{"formula": "HN(CH₃)₂ on Si/Ti-terminated Ti₅Si₃(0001)", "xc": "optB88-vdW//rev-vdW-DF2", "remark": "the same calculation in rev-vdW-DF2 missed its lab check on binding energies; the program warned about an electronic state", "ΔG of adsorption at 200 °C and a pressure of 10 Pa, harmonic adsorbate model [eV]": -0.16, "ΔG of adsorption at 300 °C and a pressure of 10 Pa, harmonic adsorbate model [eV]": 0.09, "ΔG of adsorption at 400 °C and a pressure of 10 Pa, harmonic adsorbate model [eV]": 0.34}
{"formula": "(001) face of silicon (2×1 structure, rest of the surface covered with Cl)", "case": "band of the Se-H stretch of SeH bonded to Si (one mode per cell) at the reacting site after the step H2Se(g) → SeH* + H* (at the two atoms of one dimer (bare Si and bare Si)), 2.4 nm² cell", "xc": "rev-vdW-DF2", "remark": "the product may have lower forms", "⟨d⟩ of the stretching bonds [angstrom]": 1.491}
{"formula": "the gas-phase dissociative ionization e⁻ + LaH2(NH2) → LaH(NH2)⁺ + H + 2 e⁻", "xc": "ωB97M-V//ωB97X-D3(BJ)", "remark": "not checked against measurements", "thermochemical threshold Eth(0 K) [eV]": 8.14}
{"formula": "WC-type NbN", "sg": "P-6m2", "xc": "RPBE + Boltzmann transport with electron-phonon scattering", "remark": "the same calculation in r2SCAN missed its lab check", "electrical resistivity due to phonon scattering at 295 K, current along a [μΩ cm]": 34.5, "phonon-limited electrical resistivity along c at 295 K [μΩ cm]": 48.2, "295 K lattice-scattering resistivity ρph (harmonic mean over the three principal axes) [μΩ cm]": 38.1, "phonon-limited electron mean free path at 295 K, calculated as ρλ divided by the phonon-limited resistivity [nm]": 18.1}
{"formula": "free-standing rhombohedral (R3) HfO₂(111) slab with 2 cation layers", "case": "indexed on a 5.1 × 5.1 × 5.1 Å cell, bare, faces named by its polarization as cut", "xc": "one-shot HSE06 on r²SCAN+rVV10 orbitals and geometries", "remark": "not checked against measurements; the film left that phase as it relaxed, and what it became depends on the search", "surface excess energy per unit area relative to the parent crystal, averaged over both sides [J/m^2]": 0.998, "energy above the bulk monoclinic (P21/c) polymorph [meV per cation]": 896.9}
{"formula": "bare Ru(0001) facet", "case": "reaction NH3 → NH2* + H* (dissociative adsorption), 1.01 nm² cell", "xc": "rev-vdW-DF2//r²SCAN+rVV10", "remark": "not checked against measurements", "binding energy before reaction (negative if bound) [eV]": -1.17, "energy change on going from the separated reactants to the product [eV]": -1.33}
{"formula": "isolated system of one neutral gallium atom and one neutral silver atom", "case": "lowest electronic state found, head-on collision, by centre-of-mass energy", "xc": "scalar-relativistic PBE0", "remark": "not checked against measurements", "turning-point distance for a collision energy of 1000 eV [angstrom]": 0.625, "turning-point distance for a collision energy of 3000 eV [angstrom]": 0.4526}
{"formula": "amorphous SiO₂ after drying, with exposed, strained Si and a free OH coverage of 1.4 per nm²", "case": "Ge2H6 adsorbed, 1.45 nm² cell", "xc": "r²SCAN+rVV10", "remark": "one patch of a glass that a learned potential made; the slab has a lower form", "change in the cell's dipole moment on adsorption (positive if its positive end points outward) [e Å]": 0.08, "ΔE_ZPE of adsorption [eV]": 0.03, "ΔS_ads (harmonic, 250 °C, 1 bar) [J/(mol K)]": -151}
{"formula": "W (110), bare", "case": "reaction [C2H3O2]* + AlMe2(OiPr) → Me* + [C2H3O2]AlMe(OiPr)* (AlMe2(OiPr) = isopropoxodimethylaluminium) at a full inhibitor layer of acetic acid (bound by AcOH → C2H3O2* + ½ H2; 7.4 per nm²), less one molecule per cell,, 1.48 nm² cell, gas at 10 Pa", "xc": "transition-state theory on optB88-vdW//r²SCAN+rVV10", "remark": "not checked against measurements; the product can fall back, so it assumes a further step that takes 1 s; with estimated vibrations", "lg(r_net / s⁻¹) per site, competing pathways excluded, T = 150 °C": -28.0, "lg(r_net / s⁻¹) per site, competing pathways excluded, T = 250 °C": -25.7, "lg(r_net / s⁻¹) per site, competing pathways excluded, T = 350 °C": -24.1}
{"formula": "Be-doped m-Hf₀.₅Zr₀.₅O₂ (P21/c), 3.12 cat% Be, with 1.56% compensating O vacancies", "case": "clamped to the polar phase's (001) plane at +2% biaxial strain, in its own lowest orientation, one quasi-random Zr16Hf15BeO63 cell", "xc": "PBEsol", "remark": "not checked against measurements", "pseudocubic lattice parameter, shortest axis [angstrom]": 5.121, "median of the three pseudocubic lattice parameters [angstrom]": 5.133, "longest pseudocubic lattice parameter [angstrom]": 5.342}
{"formula": "the gas-phase ion-pair formation e⁻ + SnCl(NMe2) → SnCl⁺ + NMe2⁻ + e⁻", "xc": "B2GP-PLYP-D3(BJ)//ωB97X-D3(BJ)", "remark": "not checked against measurements", "thermochemical threshold Eth(0 K) [eV]": 9.53}
{"formula": "amorphous In-Ga-Zn-O (In:Ga:Zn = 1:2:1)", "case": "18 Zn atoms, defect-free, quenched sample 3", "xc": "HSE06 on r²SCAN geometries", "remark": "such values missed their lab check; a learned potential made the glass", "⁶⁷Zn C_Q magnitude averaged over all sites [MHz]": 23.1, "⟨abs(C_Q)⟩ of ⁶⁷Zn over the 11 sites with 4 Zn–O bonds each [MHz]": 22.7, "⟨abs(C_Q)⟩ of ⁶⁷Zn over the 6 sites with 5 Zn–O bonds each [MHz]": 19.2}